[r2SCAN meta-GGA] amorphous indium-zinc oxide (1:5 In:Zn), O atom (bonded to 5 Zn; to 4 Zn without the defect; 2.98 Å from the defect) at an O vacancy (charge +2; the missing O was bonded to 4 Zn; nearest metals Zn at 2.1 Å, Zn at 2.4 Å, Zn at 2.5 Å, Zn at 3.1 Å and Zn at 3.2 Å) (remark: not checked against measurements; a learned potential made the glass; includes a lasting rearrangement of the glass; without the cell's charged background, about 0.2 eV higher per unit of positive charge; with the core hole its sign may differ): initial-state ΔBE(O 1s) vs. the O mean in the defect-free film = 0.18 eV, O 1s binding energy shift in the initial-state approximation, relative to the same atom without the defect = 0.20 eV
[ωB97X-D3(BJ)] the gas-phase protolysis Sn(CH3)3(NH2) + NH3 → Sn(CH3)2(NH2)2 + CH4: new Sn–N bond length in the first product = 2.03 Å, Mayer bond order of the new Sn-N bond in the first product = 0.95, Hirshfeld charge of Sn in the first product = 0.60 e, d(H–C) of the new bond in the second product = 1.10 Å, MBO of the newly formed H–C bond in product 2 = 1.00
[optB88-vdW on rev-vdW-DF2 geometries] bare Rh(111), ordered monolayer of the thiol C12H10S (R-SH → RS* + ½ H2, R = biphenyl-4-yl), 4.6 molecules per nm², 2 per cell (remark: this kind of calculation missed its lab check; such changes were mostly too negative; noisy by about 0.05 eV): work function shift ΔΦ on coating = -2.21 eV
[HSE06-D3(BJ)//r²SCAN+rVV10 with a CCSD(T) cluster correction] OH-covered a-SiO2 with 4.1 OH sites per nm², reaction O-H* + O-Al(OH)2* → (O)2Al(OH)* + H2O (condensation; following O-H* + AlMe3 → O-AlMe2* + CH4 and then O-AlMe2* + H2O → O-AlMe(OH)* + CH4 and then O-AlMe(OH)* + H2O → O-Al(OH)2* + CH4; the grafted Al is bonded to one O and one OH of the surface), computational cell spanning 1.45 nm^2 (remark: not checked against measurements; one patch of a glass that a learned potential made): activation energy Ea = 0.73 eV, reverse barrier from the adsorbed products = 0.70 eV, overall activation energy (maximum energy increase from any state to any later state, including desorption) = 1.52 eV
[r²SCAN ΔSCF on r²SCAN+rVV10 geometries] bare Co(0001), surface Co atom (bonded to 9 Co, and to F of the adsorbate; level with the adsorbate-free surface's top heavy atom; one of 6 alike) beside reacted SF4 (split into F2S (on Co) and 2 × F (on Co)), coverage 1.19 per nm² (remark: its lab check passed, but had no case like this; other products may be lower; about the mean of a spin-split line): ΔBE(Co 2p3/2) vs. the substrate peak = -0.05 eV, initial-state Co 2p3/2 chemical shift referenced to the substrate signal = -0.11 eV, core-hole screening contribution to the Co 2p3/2 BE shift relative to the substrate signal = 0.06 eV
[RPBE//r²SCAN+rVV10] H/Si(110) at a coverage of one H on every top-layer Si atom, etch step (*Si)(*SiH)SiF2 + H2O2(g) → (*SiH)SiF2(OH) + *Si(OH) (H2O2 breaking the Si-Si back bond; once the site has reacted with 1 HF), lateral cell size: 1.25 nm² (remark: not checked against measurements): binding energy of the reactant to the surface (negative if bound) = 0.02 eV, reaction energy ΔEr (product relative to isolated reactants) = -5.18 eV
[ωB97M-V//ωB97X-D3(BJ)] the product complex of the gas-phase abstraction TaH3Cp2 + Br → TaH2Cp2 + HBr, doublet (remark: not checked against measurements; strong spin-orbit coupling is left out): H(298 K) − ΣH(free reactants, 298 K) = -130.2 kJ/mol
[HSE06 hybrid DFT] Cu interstitial inside the layer of free-standing monolayer 1T-PtSe2 (remark: the same atoms are lower as another defect; such sites, shapes and spins missed their lab check): Bader (QTAIM) charge of the Cu atom, q = 0 = 0.38 e, spin magnetic moment per supercell, charge state -1 = 0.0 μ_B, nearest-neighbour Cu–Se distance in charge state -1 = 2.32 Å, height of the Cu atom above the outermost atomic plane (q = -1) = 0.37 Å, Bader (QTAIM) charge of the Cu atom, q = -1 = 0.37 e
[harmonic transition-state theory on rev-vdW-DF2] reaction Al(iPr-amd)Cl2* → AlCl2* + iPr-amd* on Al/Cu-terminated η2-CuAl(001) (axes b < c < a), iPr-amd: N,N'-diisopropylacetamidinate (remark: this method missed its lab check on barriers): log10 of the forward rate coefficient in s⁻¹ at 200 °C = 10.1, log10 of the forward rate coefficient in s⁻¹ at 300 °C = 10.5, log10 of the forward rate coefficient in s⁻¹ at 400 °C = 10.8, log10(k_rev/s⁻¹) at 300 °C, per site at unit coverages = 9.4, log10 of the reactive uptake coefficient per gas-surface collision at T = 300 °C = 0.0
[collision-limit rate theory on PW6B95-D3(BJ)//ωB97X-D3(BJ)] bimolecular gas-phase exchange ScBr3 + GeH4 → ScHBr2 + GeH3Br (remark: not checked against measurements; no saddle was found, and the real rate may be far lower): upper-bound log₁₀[k∞(100 °C)/(cm³ molec⁻¹ s⁻¹)] = -28.9, upper-bound log₁₀[k∞(200 °C)/(cm³ molec⁻¹ s⁻¹)] = -24.3, upper-bound log₁₀[k∞(300 °C)/(cm³ molec⁻¹ s⁻¹)] = -21.3, upper-bound log₁₀[k∞(400 °C)/(cm³ molec⁻¹ s⁻¹)] = -19.2
[HSE06 hybrid DFT] periclase (magnesium monoxide), nitrogen incorporated on the oxygen sublattice next to nitrogen incorporated on the oxygen sublattice, charge +3, spin 1/2, about C2v symmetry, nucleus: O with 6 Mg at 2.07 to 2.15 Å, 2.87 Å from the atom with the most spin, mean of 4 alike: ¹⁷O isotropic hyperfine coupling constant = -3.00 MHz, ¹⁷O anisotropic hfi parameter (A∥ − a)/2 = -1.36 MHz, nuclear quadrupole coupling constant of ¹⁷O = 0.47 MHz, quadrupole asymmetry parameter = 0.46, Voronoi atomic spin population ρ = 0.007 electrons, local p-channel spin population (PAW-sphere projection) = 0.005 electrons
[LAK on r²SCAN geometries] amorphous gallium-zinc oxide (1:2 Ga:Zn), O atom (bonded to 2 Ga and 2 Zn; 3.99 Å from the defect) at interstitial H (charge +1; as a hydroxyl; nearest metals Zn at 2.4 Å, Zn at 2.5 Å, Ga at 2.6 Å, Zn at 2.7 Å and Ga at 3.4 Å) (remark: such values missed their lab check; a learned potential made the glass; includes a lasting rearrangement of the glass): ¹⁷O QCC (C_Q) = -2.58 MHz
[HSE06 hybrid DFT] Aurivillius-phase strontium bismuth tantalum oxide in Cmc2_1, orthorhombic, iridium incorporated on the tantalum sublattice: nearest-neighbour Ir–O distance, charge state +4 = 1.77 Å, iridium displacement from the lattice site in the +4 charge state = 0.10 Å, nearest-neighbour Ir–O distance, charge state +1 = 1.82 Å, iridium displacement from the lattice site in the +1 charge state = 0.09 Å, nearest-neighbour Ir–O distance, charge state 0 = 1.82 Å, iridium displacement from the lattice site in the 0 charge state = 0.08 Å
[CCSD(T)//ωB97X-D3(BJ)] protolytic elimination of CH4 from AlH(CH3)2 + H2O2 to form AlH(CH3)(OOH) in the gas phase (remark: the same calculation in ωB97M-V missed its lab check on activation energies): enthalpy barrier at 298 K with respect to the free reactants on the singlet potential energy surface = -5.6 kJ/mol
[ωB97M(2) with measured sublimation enthalpies] the reaction Cu(acac)2(g) + 1/2 (CH3)2NNH2(g) → Cu(s) + 4/3 Hacac(g) + 2/3 CH3CCH(g) + 2/3 CH2CO(g) + 1/2 CH2NH(g) + 1/2 HCN(g) + 2/3 H2O(g), Hacac: acetylacetone (enol), acac: acetylacetonate (remark: the same calculation in ωB97M-V missed its lab check): ΔH_rxn(298 K) = 1.81 eV
[transition-state theory with Eckart tunneling on r²SCAN-D4//ωB97X-D3(BJ)] gas-phase abstraction Ru(CH3)Cp(CO)2 + NH2 → Ru(CH2)Cp(CO)2 + NH3 (remark: not checked against measurements): decadic logarithm of the reaction rate constant in cm³ per molecule per second at 100 °C in the high-pressure limit = -13.1, decadic logarithm of the reaction rate constant in cm³ per molecule per second at 200 °C in the high-pressure limit = -13.1, decadic logarithm of the reaction rate constant in cm³ per molecule per second at 300 °C in the high-pressure limit = -13.1, decadic logarithm of the reaction rate constant in cm³ per molecule per second at 400 °C in the high-pressure limit = -13.1
[r²SCAN+rVV10] layered hexagonal (held flat) Zn0.67Mg0.33O with Zr on 2.08% of the cation sites and compensating vacancies on 2.08% of the cation sites, stress-free, one quasi-random Zn30Mg16ZrO48 cell: effective coordination number around O = 4.5, mean bond length of oxygen atoms = 2.027 Å
[DFT (PBEsol)] β-Si3N4(0001) covered with NH2 (6.0 nm⁻²) and NH (6.0 nm⁻²), band of the antisymmetric deformation of CH3 bonded to C (4 modes per cell) at the reacting site after the step Ru(dmbd)(CO)3 → Ru(dmbd)(CO)2* + CO (dmbd = 2,3-dimethylbutadiene), slab model with a cell area of 1.5 nm² (remark: such values missed their lab check in r2SCAN+rVV10; the product may have lower forms): intensity-weighted average harmonic wavenumber = 1403 cm⁻¹
[PBEsol on HSE06 geometries] indium gallium zinc oxide (InGaZnO4) in P2/m, monoclinic, tungsten incorporated on the indium sublattice next to a zinc vacancy, Ga and Zn ordered in rows, charge 0, spin 1/2, on the In site with 6 O at a mean 2.19 Å, about C1 symmetry, nucleus: In with 6 O at 2.16 to 2.21 Å, 3.48 Å from the atom with the most spin (remark: sensitive to the k-mesh; rough, as it's sensitive to the k-mesh; the isotropic part lacks core polarization): ¹¹⁵In isotropic hyperfine constant = 149 MHz, axial hyperfine parameter b for indium-115 (with A∥ = a + 2b) = 2.07 MHz
[r²SCAN+rVV10] hydroxylated alpha-Al2O3 (0001) carrying 15.3 × 10¹⁴ bridging OH/cm², band of the rock of CH3 bonded to C (mixed with the bend of OH bonded to two Al; 5 modes per cell) at the reacting site after the step Ru(dmbd)(CO)3 → Ru(dmbd)(CO)2* + CO (dmbd = 2,3-dimethylbutadiene), slab model with a cell area of 1.4 nm² (remark: such values missed their lab check in r2SCAN+rVV10; the product may have lower forms): intensity-weighted average harmonic wavenumber = 1014 cm⁻¹, harmonic wavenumber with deuterium substituted for hydrogen = 794 cm⁻¹
[HSE06 at r²SCAN's lattice] cubic Sc2O3 in Ia-3, N on O's site next to a vacancy of O, charge -1, C1 symmetry: average N–Sc bond length over 4 bonds to the defect N = 2.066 Å
[collision-limit rate theory on ωB97M-V//ωB97X-D3(BJ)] bimolecular gas-phase exchange Hf(C2H5)F3 + Zn(C2H5)2 → Hf(C2H5)2F2 + Zn(C2H5)F (remark: not checked against measurements; no saddle was found, and the real rate may be far lower): upper-bound log₁₀[k∞(100 °C)/(cm³ molec⁻¹ s⁻¹)] = -25.4, upper-bound log₁₀[k∞(200 °C)/(cm³ molec⁻¹ s⁻¹)] = -22.0, upper-bound log₁₀[k∞(300 °C)/(cm³ molec⁻¹ s⁻¹)] = -19.8, upper-bound log₁₀[k∞(400 °C)/(cm³ molec⁻¹ s⁻¹)] = -18.2
[r2SCAN meta-GGA] MoSi2 in I4/mmm, Cd on Mo's site (remark: not checked against measurements; may not be converged with the cell's size): dissolution energy of Cd with elemental bulk Cd and Mo as reference states = 5.25 eV
[harmonic transition-state theory on optB88-vdW//rev-vdW-DF2] the reaction Ru(PhEt)(chd)* → Ru(PhEt)* + chd* on Ru(10-15), PhEt: ethylbenzene, chd: 1,3-cyclohexadiene (remark: the same calculation in rev-vdW-DF2 missed its lab check on barriers; an adsorbate's ring lies on the surface, and has nearly left its metal): log10(k_rev/s⁻¹) at 300 °C, per site at unit coverages = 1.0
[PBEsol on r²SCAN geometries] Ti2AlN in P6_3/mmc, hexagonal, vacancy-mediated migration of calcium, substitutional on the Al site, paired with V_Al (remark: not checked against measurements; activation energies built on it missed their lab check): migration barrier within the (001) plane = 0.75 eV, highest saddle-point energy for solute jumps, relative to the most stable solute–vacancy pair = 0.75 eV
[RPBE//rev-vdW-DF2] reaction SiHCl3* → SiHCl2* + Cl* on Si-terminated PtSi(011) (axes b < a < c) precovered with 6.3 Cl per nm², periodic surface cell of 1.58 square nanometres (remark: the barrier may be too high, as the path starts above the reactants' lowest state; the surface itself rearranges; the clean surface's value is doubtful; it binds differently on the clean surface): ΔETS relative to the clean surface (gas-phase reference for both) = 2.67 eV
[ωB97M-V without VV10//ωB97X-D3(BJ)] gaseous SeH(NiPr2), name: (diisopropylamido)hydridoselenium: μ_tot = 1.37 D
[RPBE//rev-vdW-DF2] elementary step acac* + CH3CH2OH* -> Hacac* + CH3CH2O* on the Pt(111) surface, Hacac: acetylacetone (enol), acac: acetylacetonate (remark: the top lies below the separated reactants or products): reaction barrier referenced to the separately adsorbed reactants = 0.35 eV
[r2SCAN meta-GGA] N vacancy close to the GaN(0001)/HfO2 interface, interface 1 (HfO2 on Ga-polar GaN(0001)), 1.5 Å into the GaN (remark: one site in one model; one charge is only metastable; the same calculation in HSE06 missed its lab check): Et − Ev (-1/-2), GaN = 3.15 eV, Et − Ev (-1/-3), GaN = 3.15 eV, Et − Ev (-2/-3), GaN = 3.15 eV
[r2SCAN meta-GGA] a-InGaZnO (In:Ga:Zn = 1:3:6), O atom (neighbours Ga at 1.90 Å (which has 4 O), Zn at 2.02 Å (4 O), In at 2.10 Å (5 O), Zn at 2.41 Å (5 O); 2.47 Å from the defect) at an O vacancy (charge 0; the missing O was bonded to 1 In, 1 Ga and 2 Zn; nearest metals Zn at 1.6 Å, Zn at 1.7 Å, In at 2.2 Å, Ga at 2.4 Å and Zn at 2.8 Å) (remark: such values missed their lab check; a learned potential made the glass): ¹⁷O QCC (C_Q) = 4.67 MHz, η (EFG) = 0.41
[PBEsol at r²SCAN's lattice] bixbyite In2O3 in Ia-3, Si on In's site next to interstitial O, charge -1, C1 symmetry (remark: further local modes may be missing): average Si–O bond length over 4 bonds to the defect Si = 1.656 Å
[HSE06 at r²SCAN's lattice] rutile tin(IV) oxide, gallium incorporated on the tin sublattice next to hydrogen at an interstitial site, charge 0, Cs symmetry, local vibrational mode: the highest of 4, mainly a stretch of O-H: harmonic frequency = 3546 cm⁻¹